Computed values

When Co solutes at the symmetric Σ11 (113)[1-10] tilt boundary in fcc Ir (substituting for Ir, 1.17 solute atoms per nm²) is calculated with r2SCAN + Landauer transport (remark: this method missed its lab check on pure metals' clean boundaries; what a magnetic solute adds depends strongly on the functional; may not be converged), the ΔRA relative to the clean boundary is 0.044 fΩ m², the ASR (area-specific resistance) is 0.328 fΩ m², the mean electron reflection probability is 40.1 % and the Landauer G/A is 1.221 ×10¹⁵ S/m².

When W substituting for Cu at the (101)[010] symmetric tilt grain boundary in θ-CuAl2 (1.08 solute atoms per nm²) is calculated with PBEsol + Landauer transport (remark: the same calculation in r2SCAN missed its lab check on pure metals' clean boundaries; a lower structure of the clean boundary exists; may not be converged), the ΔRA relative to the clean boundary is 0.21 fΩ m², the ASR (area-specific resistance) is 0.847 fΩ m², the mean electron reflection probability is 46.2 % and the Landauer G/A is 0.5449 ×10¹⁵ S/m².

When C at the Σ17 (410)[001] symmetric tilt grain boundary in fcc Cu (interstitial, 3.79 solute atoms per nm²) is calculated with LAK + Landauer transport (remark: the same calculation in r2SCAN missed its lab check on pure metals' clean boundaries; may not be converged), the ΔRA relative to the clean boundary is 0.431 fΩ m², the ASR (area-specific resistance) is 0.564 fΩ m², the mean electron reflection probability is 39.0 % and the Landauer G/A is 0.6909 ×10¹⁵ S/m².

We ran PBEsol + Landauer transport on Mn at the Σ19 (116)[1-10] symmetric tilt grain boundary in bcc Mo (substituting for Mo, 3.27 solute atoms per nm²) (remark: the same calculation in r2SCAN missed its lab check on pure metals' clean boundaries; what a magnetic solute adds depends strongly on the functional; the functionals differ on the solute's moment; may not be converged; the boundary changed form in its last relaxation; its magnetic state is unsure) and found that its ΔRA relative to the clean boundary is -0.161 fΩ m², its ASR (area-specific resistance) is 0.659 fΩ m², its mean electron reflection probability is 45.6 % and its Landauer G/A is 0.6922 ×10¹⁵ S/m².

When the CsCl-type RuAl Σ3 (112)[1-10] symmetric tilt boundary with Mg replacing Al (2.29 solute atoms per nm²) is calculated with PBEsol + Landauer transport (remark: the same calculation in r2SCAN missed its lab check on pure metals' clean boundaries; may not be converged), the ΔRA relative to the clean boundary is 0.045 fΩ m², the ASR (area-specific resistance) is 0.667 fΩ m², the mean electron reflection probability is 47.7 % and the Landauer G/A is 0.7157 ×10¹⁵ S/m².

When the CsCl-type NiAl Σ3 (112)[1-10] symmetric tilt boundary with Ta replacing Ni (2.49 solute atoms per nm²) is calculated with LAK + Landauer transport (remark: the same calculation in r2SCAN missed its lab check on pure metals' clean boundaries; may not be converged), the ΔRA relative to the clean boundary is 0.442 fΩ m², the ASR (area-specific resistance) is 0.748 fΩ m², the mean electron reflection probability is 43.9 % and the Landauer G/A is 0.5865 ×10¹⁵ S/m².

We ran PBEsol + Landauer transport on S at the 70° (10 -6 -4 1)/(8 -6 -2 -9) asymmetric GB in hcp Ru (lowest arrangement found, 3.97 solute atoms per nm²) (remark: the same calculation in r2SCAN missed its lab check on pure metals' clean boundaries; the solute changed the boundary's structure; a lower structure may exist) and found that its ΔRA relative to the clean boundary is 0.089 fΩ m², its ASR (area-specific resistance) is 0.851 fΩ m², its mean electron reflectivity seen from the (10 -6 -4 1) grain is 54.5 %, its mean electron reflectivity seen from the (8 -6 -2 -9) grain is 60.0 % and its Landauer G/A is 0.6720 ×10¹⁵ S/m².

We ran LAK + Landauer transport on S replacing Si at a (101) twin boundary in NiSi (MnP-type) (0.99 solute atoms per nm²) (remark: the same calculation in r2SCAN missed its lab check on pure metals' clean boundaries; a lower structure may exist; may not be converged) and found that its ΔRA relative to the clean boundary is -0.080 fΩ m², its ASR (area-specific resistance) is 1.67 fΩ m², its mean electron reflection probability is 50.8 % and its Landauer G/A is 0.3039 ×10¹⁵ S/m².

When Ti replacing Si at the (011) twin boundary of C54-type TiSi2 (0.88 solute atoms per nm², with a the shortest axis and c the longest) is calculated with LAK + Landauer transport (remark: the same calculation in r2SCAN missed its lab check on pure metals' clean boundaries; may not be converged), the ΔRA relative to the clean boundary is 0.245 fΩ m², the ASR (area-specific resistance) is 1.06 fΩ m², the mean electron reflection probability is 39.5 % and the Landauer G/A is 0.3724 ×10¹⁵ S/m².

When Ti solutes at the symmetric Σ11 (113)[1-10] tilt boundary in fcc Al (substituting for Al, 2.52 solute atoms per nm²) is calculated with LAK + Landauer transport (remark: the same calculation in r2SCAN missed its lab check on pure metals' clean boundaries; may not be converged), the ΔRA relative to the clean boundary is 0.266 fΩ m², the ASR (area-specific resistance) is 0.626 fΩ m², the mean electron reflection probability is 46.9 % and the Landauer G/A is 0.7494 ×10¹⁵ S/m².

We ran PBEsol + SOC + Landauer transport on C solute at the bcc W Σ7 (321)[-111] STGB (interstitial, 2.66 solute atoms per nm²) (remark: the same calculation in r2SCAN missed its lab check on pure metals' clean boundaries; may not be converged) and found that its ΔRA relative to the clean boundary is 0.25 fΩ m², its ASR (area-specific resistance) is 1.53 fΩ m², its mean electron reflection probability is 54.3 % and its Landauer G/A is 0.3546 ×10¹⁵ S/m².

We ran PBEsol + Landauer transport on interstitial C at the Σ9 (221)[1-10] symmetric tilt grain boundary in fluorite CoSi2 (0.79 solute atoms per nm²) (remark: the same calculation in r2SCAN missed its lab check on pure metals' clean boundaries; may not be converged) and found that its ΔRA relative to the clean boundary is -0.15 fΩ m², its ASR (area-specific resistance) is 1.75 fΩ m², its mean electron reflection probability is 58.9 % and its Landauer G/A is 0.3370 ×10¹⁵ S/m².